DFT results

With r2SCAN+rVV10, we obtain for a BN (0001) [P63/mmc]/Ag2MoO4 (111) [Fd-3m] junction, coincidence cell 2 an ideal work of separation of 0.438 J/m², a minimum interfacial distance of 2.45 angstrom and an interface dipole (ID) of -1.29 eV.
Calculations on a SrO (100) [Fm-3m]/PbTe (100) [Fm-3m] junction with r2SCAN+rVV10 yield an ideal work of separation of 0.500 J/m², a minimum interfacial distance of 2.26 angstrom and an interface dipole (ID) of -1.11 eV.
Calculations on ZnSe (110) [F-43m] on SrF2 (110) [Fm-3m] with r2SCAN+rVV10 with HSE06 band edges yield a valence band offset E_v(ZnSe) − E_v(SrF2) of 4.31 eV and a conduction band offset E_c(ZnSe) − E_c(SrF2) of -2.42 eV.
With r2SCAN+rVV10, we obtain for an InGaO3 (11-20) [P63/mmc]/AgBr (110) [Fm-3m] junction, coincidence cell 2 an ideal work of separation of 0.930 J/m², a minimum interfacial distance of 2.23 angstrom and an interface dipole (ID) of -1.04 eV.
With r2SCAN+rVV10 with HSE06 band edges, we obtain for the LaMg (110) [Pm-3m]/InSe (0001) [R3m] interface (remark: this method failed a lab check: a barrier's change between two metals on one substrate) a barrier height Φ_Bn of 0.532 eV and a barrier height Φ_Bp of 0.592 eV.
Calculations on a CdO (100) [Fm-3m]/SrTiO3 (100) [Pm-3m] junction with r2SCAN+rVV10 yield an ideal work of separation of 1.58 J/m², a minimum interfacial distance of 2.12 angstrom and an interface dipole (ID) of -1.38 eV.
Calculations on a MgO (100) [Fm-3m]/CaO2H2 (0001) [P-3m1] junction with r2SCAN+rVV10 yield an ideal work of separation of 0.741 J/m², a minimum interfacial distance of 1.57 angstrom and an interface dipole (ID) of 1.16 eV.
With DFT-r2SCAN, we obtain for TiNi6Cu [P4/mmm, #123] a formation energy from the elements of -0.19 eV per atom.
With r2SCAN+rVV10, we obtain for Cmcm YGe(001) on Fm-3m MgO(100) (remark: this method failed a lab check: work of separation) an ideal work of separation of 0.651 J/m².
Calculations on the Ag (100) [Fm-3m]/Cu3NbSe4 (100) [P-43m] interface with r2SCAN+rVV10 with HSE06 band edges (remark: this method failed a lab check: a barrier's change between two metals on one substrate) yield a barrier height Φ_Bn of 0.658 eV and a barrier height Φ_Bp of 1.49 eV.
Calculations on the ZnTe/CdS1−xSex (x = 0.5625) interface, strained to ZnTe (001) with HSE06 with spin–orbit coupling yield a conduction band offset E_c(CdS0.4375Se0.5625) − E_c(ZnTe) of -1.33 eV, a valence band offset E_v(ZnTe) − E_v(CdS0.4375Se0.5625) of 0.928 eV, a calculated band gap of ZnTe of 1.99 eV and a calculated band gap of CdS0.4375Se0.5625 of 1.59 eV.
With r2SCAN+rVV10, we obtain for a CaCl2 (100) [Pnnm]/B4C (010) [Cm] junction a minimum interfacial distance of 1.81 angstrom and an interface dipole (ID) of 1.23 eV.